## wurtzite AlN (P63mc), Cl on N's site, charge +1, spin 1/2, about Cs symmetry, nucleus: Al with 4 N at 1.90 to 1.93 Å and 1 Al at 2.59 Å, 2.59 Å from the atom with the most spin, mean of 2 alike
HSE06 results
remark: the isotropic part lacks core polarization
a_iso(²⁷Al): 5.34 MHz
²⁷Al dipolar hyperfine coupling b (A_∥ = a_iso + 2b): 9.21 MHz

## P solute at the Σ9(114)[1-10] STGB in fcc Ir, preferred segregation site, areal solute density 1/1.25 nm⁻²
r²SCAN results
shortest P-Ir distance from the solute: 2.31 Å
Q_Bader(P solute): 0.31 e
site volume of the P solute from Voronoi tessellation: 13.9 Å^3